DFT results

When H|Ge4Si2|Br with 20×10¹² holes per cm² is calculated with VASP (PBE, rigid bands), the Stark shift of the band gap is 152 meV and the capacitance-equivalent oxide thickness is 1.82 nm. As measured, VCoSb (F-43m) has a saturation moment per atom of 0.06 μB (C1_b half-Heusler). We ran r²SCAN on VCoSb (F4̄3m) and found that its net magnetization is 0.3 Bohr magnetons per atom. When KPbZrF₇ (Cmcm) is calculated with r²SCAN, the mass density is 4.33 g/cm^3, the signed distance to the hull of all other phases (positive above) is 49 meV/atom and the energy of cohesion is 4.96 eV/atom. We ran r²SCAN on Pt₄AuSi (I4/mcm) and found that its mass density is 18.17 g/cm^3, its energy of cohesion is 5.37 eV/atom and its Fermi-level density of states is 0.423 per eV per atom. When the (011̄8) surface of r-BN (R3m) is calculated with r²SCAN+D4 (remark: may be polar), the surface energy γ is 3.2 J/m^2. Experimentally, Na2MoO4 (Fd-3m) has an optical gap of 4.57 eV (absorption edge from [F(R)hv]^2 plot, UV-Vis diffuse reflectance). We ran G₀W₀@r²SCAN on cubic Na₂MoO₄ (start: r²SCAN) and found that its minimum direct gap from r²SCAN-based G₀W₀ is 7.51 eV and its difference between the direct and fundamental band gaps (G0W0 from r2SCAN) is 0.04 eV. When NaIr₂B₂ (I4/mmm) is calculated with r²SCAN, the heat of formation is -0.3 eV/atom. When Si: silicon with 1 Sb added and 3 Si removed, in charge state +1, structure e19e3b is calculated with r²SCAN, the energy relative to the initial configuration is -0.89 eV. We ran r²SCAN on the (101̄2) surface of Ni₂ZrGa (P6₃/mmc) (NM calculation) and found that its surface energy γ is 2.0 J/m^2. When Ir₂AlSi (Fm3̄m) (NM calculation) is calculated with r²SCAN, the heat of formation is -0.6 eV/atom. When InP with a dopant density of 2 × 10¹⁶ cm⁻³ over a thickness of 1.4 µm is calculated with VASP (PBE), the breakdown voltage (BV) is 40.6 V, the base-10 logarithm of the tunnel current density at breakdown is 2.42 A/cm², the electron-initiated impact ionisation threshold is 2.79 eV, the electron drift velocity at breakdown is 0.607 10⁷ cm/s and the E(αp = 10⁴ cm⁻¹) is 0.300 MV/cm. When Lu₃Pt (Pnma) is calculated with r²SCAN (remark: the magnetic order is undecided), the net magnetization is 0.1 Bohr magnetons per atom. We ran r²SCAN on layered perovskite K₂ZnF₄ and found that its mass density is 3.41 g/cm^3, its signed distance to the hull of all other phases (positive above) is -5 meV/atom and its energy of cohesion is 3.83 eV/atom. We ran HSE on RbPbSnTe₂Cl (Pmn2₁) and found that its heat of formation is -0.9 eV/atom. We ran r²SCAN on Rb₃BaH₅ (P3̄m1) and found that its heat of formation is -0.4 eV/atom. When the (112) surface of Pt₂B₂O (I4/mmm) is calculated with GGA-PBE, the surface energy γ is 1.1 J/m^2.